Computed values

Q: What does r²SCAN give for Ba2 O6 Pu1 Sc1 (Fm$\bar{3}$m)?
A: The formation energy is -3.37 eV/atom.

Q: What does GGA-PBE give for H1 N2 P1 (P2$_1$2$_1$2$_1$)?
A: The formation energy is -0.35 eV/atom.

Task: estimate the r2SCAN+rVV10 result for Bi2 In1 K2 Na1 (Pmc2$_1$).
Answer: magnetic moment 0.00 μB/atom

Task: estimate the r2SCAN+U result for Cd1 F4 Fe1 (Pmn2$_1$).
Answer: density 4.94 g/cm³